HSE06 + spin-orbit coupling predicts that CB electrons in vanadium iron aluminum silicide VFe₄AlSi₂ (R-3m) has a S (300 K, doping 1e+18 cm⁻³) of -697 μV K⁻¹, a S (300 K, doping 1e+19 cm⁻³) of -499 μV K⁻¹, a S (300 K, doping 1e+20 cm⁻³) of -306 μV K⁻¹ and a S (300 K, doping 1e+21 cm⁻³) of -148 μV K⁻¹.

HSE06 + spin-orbit coupling gives p-type transport in barium tin sulfide BaSn₂S₃ (P2₁/m) a S (300 K, doping 1e+21 cm⁻³) of 11 μV K⁻¹.

HSE06 + spin-orbit coupling predicts that CB electrons in Ba-Ir-In compound BaIrIn₄ (Pmma) has a S (300 K, doping 1e+18 cm⁻³) of 4 μV K⁻¹, a S (300 K, doping 1e+19 cm⁻³) of 4 μV K⁻¹, a S (300 K, doping 1e+20 cm⁻³) of 4 μV K⁻¹ and a S (300 K, doping 1e+21 cm⁻³) of 3 μV K⁻¹.

HSE06 + spin-orbit coupling predicts that p-type transport in strontium titanium oxide Sr₆TiO₈ (Fm-3m) has a S (300 K, doping 1e+18 cm⁻³) of 750 μV K⁻¹, a S (300 K, doping 1e+19 cm⁻³) of 551 μV K⁻¹, a S (300 K, doping 1e+20 cm⁻³) of 354 μV K⁻¹ and a S (300 K, doping 1e+21 cm⁻³) of 162 μV K⁻¹.